First-principles data

- Au3NiSc4 (space group P4/mmm, tetragonal): r²SCAN colour CIELAB (L*) 64, colour CIELAB (a*) 8, colour CIELAB (b*) 4, colour CIELAB (C*) 9
- Sc5S6 (space group C2/m): r²SCAN colour CIELAB (L*) 34, colour CIELAB (a*) 26, colour CIELAB (b*) -17, colour CIELAB (C*) 31
- Cu2IrMg3 (space group P-3m1, trigonal): r²SCAN colour CIELAB (L*) 86, colour CIELAB (a*) 1, colour CIELAB (b*) 2, colour CIELAB (C*) 3
- Rh3V (space group Pmmn, orthorhombic): r²SCAN colour CIELAB (L*) 88, colour CIELAB (a*) -1, colour CIELAB (b*) -1, colour CIELAB (C*) 1